First-principles data

When Zr2Ti4C3As3 [C2/c, monoclinic] is calculated with r²SCAN, the main component Vzz of the EFG tensor at Zr is -2.75 ×10²¹ V/m², the EFG asymmetry (Zr) is 0.19, the magnitude of the Zr quadrupole coupling constant is 11.7 MHz and the maximum zirconium nuclear quadrupole resonance (NQR) frequency is 3.49 MHz. We ran r2SCAN shifted to the HSE06 gap + spin-orbit coupling on Sillén X1 phase BaBiO2Br and found that its refractive index at 589 nm for light polarized along a is 2.11, its index of refraction for b-polarized light (589 nm) is 2.01 and its refractive index n in the crystallographic c direction at λ = 589 nm is 2.16. When BaCuAsF [P4/nmm, tetragonal] is calculated with r²SCAN, the plasma frequency ωp is 3.37 eV, the rms Fermi velocity ⟨v_F²⟩^(1/2) is 5.15 ×10⁵ m/s, the product of electrical resistivity ρ and carrier mean free path λ is 22.5 ×10⁻¹⁶ Ω m², the lowest plasma frequency ωp is 0.24 eV, the largest principal plasma frequency is 4.12 eV and the ρ0λ along the best axis is 15.0 ×10⁻¹⁶ Ω m². When Ti4InC2Bi [P-6m2] is calculated with r²SCAN, the C11 is 261 GPa, the C12 is 97.7 GPa, the C13 is 57.1 GPa, the C33 is 231 GPa and the C44 is 75.3 GPa. When NaFeF4 [P2_1/c, monoclinic] is calculated with r2SCAN+U, the number of electrons in occupied 3d states per Fe atom is 5.5, the VBM-referenced center of mass of the occupied Fe 3d partial DOS is -5.04 eV, the number of electrons in occupied 2p states per F atom is 5.7 and the VBM-referenced center of mass of the occupied F 2p partial DOS is -2.11 eV. We ran r2SCAN+rVV10 on UAsSe4 [P2/m, monoclinic] and found that its theoretical smallest direct gap is 1.03 eV and its bandgap calculated with spin–orbit coupling (SOC) is 0.80 eV. We ran r²SCAN on ScMnAu4 [P4/mmm, tetragonal] and found that its shear modulus is 40.5 GPa, its elastic modulus is 110 GPa, its transverse contraction ratio is 0.36, its theoretical density is 13.9 g/cc, its incompressibility K is 129 GPa and its Ranganathan–Ostoja-Starzewski anisotropy index is 1.9. When NiAl2Cl8 [C2/c] is calculated with r2SCAN+U+rVV10, the paramagnetic Curie temperature θp is -0.58 K. When Fe3Pt [R-3m, rhombohedral] is calculated with r²SCAN, the bandgap calculated with spin–orbit coupling (SOC) is 0.00 eV. When C6H10Br2Cl2CuN8 [P2_1/c, monoclinic] is calculated with r2SCAN+rVV10, the main component Vzz of the EFG tensor at Cu is -8.04 ×10²¹ V/m², the EFG asymmetry (Cu) is 0.20, the magnitude of the Cu quadrupole coupling constant is 42.7 MHz, the maximum copper nuclear quadrupole resonance (NQR) frequency is 21.5 MHz, the main component Vzz of the EFG tensor at Br is 26.7 ×10²¹ V/m² and the EFG asymmetry (Br) is 0.02. We ran r2SCAN+rVV10 on C24H34O6 [C2, monoclinic] and found that its mean Bader basin volume V_Bader of C is 8.9 Å3, its mean Bader basin volume V_Bader of H is 6.5 Å3 and its mean Bader basin volume V_Bader of O is 14.1 Å3. When Sc5ZrAu4 [P4/mmm] is calculated with r²SCAN, the ε″ (interband, 0.5 eV) is 85, the ε″ (interband, 0.75 eV) is 40, the ε″ (interband, 1 eV) is 30, the ε″ (interband, 1.25 eV) is 19, the ε″ (interband, 1.5 eV) is 12 and the ε″ (interband, 2 eV) is 8.6. We ran r2SCAN+rVV10 on C10H4ClNO2S2 [Pnma, orthorhombic] and found that its ΔE_hull is 330 meV/atom, its cohesive energy is 5.31 eV per atom and its theoretical density is 1.91 g/cc. We ran r²SCAN on YBS3 [P2_1/c, monoclinic] and found that its mean Bader basin volume V_Bader of Y is 14.6 Å3, its mean Bader basin volume V_Bader of B is 3.8 Å3 and its mean Bader basin volume V_Bader of S is 26.1 Å3. We ran r2SCAN+U on Ag2FeInO4 [P-3m1] and found that its ΔE to next VB (same spin) is 0.00 eV. We ran r²SCAN on YAu2Zn4 [P4_2/mnm, tetragonal] and found that its Fermi-level DOS projected onto Y 4d orbitals (per eV per Y atom) is 0.82, its Fermi-level DOS projected onto Au 5d orbitals (per eV per Au atom) is 0.050 and its Fermi-level DOS projected onto Zn 3d orbitals (per eV per Zn atom) is 0.007.